With rev-vdW-DF2, we obtain for RhCl(CO)₂* + Al* -> Rh(CO)₂* + AlCl* on Rh (100) (remark: this method puts whole depositions too far uphill) a reaction energy (each species adsorbed separately) of -0.57 eV.
With rev-vdW-DF2//r²SCAN+rVV10, we obtain for the ligand transfer F* + Al(CH3)2(OCH3) → OCH3* + AlF(CH3)2, which hands OCH3 to a top La atom (originally bonded to 9 F) on LaF₃ (0001) surface (periodic surface cell, 1.33 nm² in area) (remark: not checked against measurements; other bonds change too) a reaction energy (from the separated reactants to the separated products) of -0.07 eV, a reaction energy (from the separated reactants to the adsorbed products, before desorption) of -1.76 eV and a desorption energy of the gaseous product of 1.68 eV.
With r²SCAN+rVV10//rev-vdW-DF2, we obtain for the surface reaction CCHCHCHC_ads → CHCHCHC_ads + C_ads over Pt(111) (remark: not checked against measurements) a reaction energy (each species adsorbed separately) of 0.42 eV.
Calculations on the surface reaction HCOOH(ads) → COOH(ads) + H(ads) on Cp-covered Ru(101̄5) (1.8 Cp nm⁻²) (slab area 1.69 × 10⁻¹⁴ cm² per cell) with RPBE//rev-vdW-DF2 (remark: not checked against measurements) yield a reaction energy (each species adsorbed separately) of -0.63 eV.